At the r²SCAN+rVV10 level, Nb2AsTe2 in R-3m shows a formation energy per atom of -0.63 eV atom⁻¹.

At the r²SCAN+U level, AuMoF8 in I-4m2, tetragonal shows a formation energy per atom of -2.03 eV atom⁻¹.

According to DFT (r2SCAN), IrPdPt7Pb in I4/mmm, tetragonal has a formation energy per atom of -0.05 eV atom⁻¹.

At the DFT (r2SCAN) level, V2SbP in Cmcm shows a formation energy per atom of -0.49 eV atom⁻¹.

According to r²SCAN+rVV10, Ge3O4F4 in Cm, monoclinic has a formation energy per atom of -2.17 eV atom⁻¹.

At the DFT (r2SCAN) level, PrAsO4 in I41/a shows a formation energy per atom of -2.56 eV atom⁻¹.

According to DFT (r2SCAN), Lu2GeO5 in C2/c has a formation energy per atom of -3.14 eV atom⁻¹.

At the DFT (r2SCAN) level, Sb2O5 in Cc, monoclinic shows a formation energy per atom of -1.24 eV atom⁻¹. In the lab, Sb2O5 (C2/c) shows a formation enthalpy of -232 kcal/mol (298 K).

According to PBE0, AlO(OH) in Pmn21 has a formation energy per atom of -2.37 eV atom⁻¹. When AlO(OH) (boehmite, Cmcm) is measured, the formation enthalpy is -1000 kJ/mol, or -2.591 eV/atom (298 K).

At the DFT (r2SCAN) level, Ca2Zn2HfN4 in R-3m, rhombohedral shows a formation energy per atom of -1.09 eV atom⁻¹.

At the r²SCAN+rVV10 level, Nb7O14I8 in C2/m, monoclinic (nonmagnetic calculation) shows a formation energy per atom of -2.13 eV atom⁻¹.

At the r²SCAN+U level, RbTi2F7 in P4/mmm, tetragonal shows a formation energy per atom of -3.57 eV atom⁻¹.

According to r²SCAN+rVV10, CsRb2Au3Bi2 in R3m, rhombohedral has a formation energy per atom of -0.41 eV atom⁻¹.

At the hybrid DFT (HSE06) level, AuI in P42/ncm, tetragonal shows a formation energy per atom of -0.15 eV atom⁻¹.

According to DFT (r2SCAN), Ba2SmCu3O6 in P4/mmm, tetragonal has a formation energy per atom of -2.12 eV atom⁻¹.

At the r²SCAN+rVV10 level, Cs2CuO3 in P-1 shows a formation energy per atom of -0.93 eV atom⁻¹.

At the r²SCAN+rVV10 level, CsAlI4 in I41/a shows a formation energy per atom of -1.14 eV atom⁻¹.

At the DFT-PBE level, LiTaCoGa in F-43m, cubic shows a formation energy per atom of -0.07 eV atom⁻¹.

At the r²SCAN+rVV10 level, Rb2LaS2 in R-3m, rhombohedral shows a formation energy per atom of -1.72 eV atom⁻¹.

At the DFT (r2SCAN) level, LuNiIn in P-62m, hexagonal shows a formation energy per atom of -0.53 eV atom⁻¹.

At the r²SCAN+rVV10 level, rhombohedral K2Sn2O3 shows a formation energy per atom of -1.63 eV atom⁻¹.

According to DFT (r2SCAN), Gd2CuO4 in I4/mmm, tetragonal has a formation energy per atom of -2.88 eV atom⁻¹.

At the DFT (r2SCAN) level, ThMnCoSi2 in I4/mmm, tetragonal shows a formation energy per atom of -0.65 eV atom⁻¹.

At the r²SCAN+U level, Ni5O4(AsO4)2 in C2, monoclinic shows a formation energy per atom of -1.14 eV atom⁻¹.

At the DFT (r2SCAN) level, CsReF6 in P-1 shows a formation energy per atom of -2.66 eV atom⁻¹.

According to DFT (r2SCAN), HfAu in P4/nmm, tetragonal has a formation energy per atom of -0.58 eV atom⁻¹.

According to r²SCAN+rVV10, ferroelectric CsH2PO4 has a formation energy per atom of -2.00 eV atom⁻¹. Measurements on CsH2PO4 (P21/m) find a formation enthalpy of -374 kcal/mol, or -2.027 eV/atom (298 K).

At the DFT (r2SCAN) level, Cs2PdCl5 in P4/mmm, tetragonal shows a formation energy per atom of -1.55 eV atom⁻¹.

At the DFT-PBE level, GdAlO3 perovskite in Pnma shows a formation energy per atom of -3.25 eV atom⁻¹. In experiments on it, the formation enthalpy is -1785 kJ/mol (perovskite, 298 K).

At the rev-vdW-DF2 level, TlBrO3 in R3m shows a formation energy per atom of -0.28 eV atom⁻¹. As measured, TlBrO3 (phase not stated) has a formation enthalpy of -136.4 kJ/mol, or -0.2827 eV/atom (298 K).

According to DFT (r2SCAN), LaFe2As2 in I4/mmm has a formation energy per atom of -0.72 eV atom⁻¹.

At the r²SCAN+D4 level, CH3NCl5 in P-3m1 shows a formation energy per atom of -0.31 eV atom⁻¹.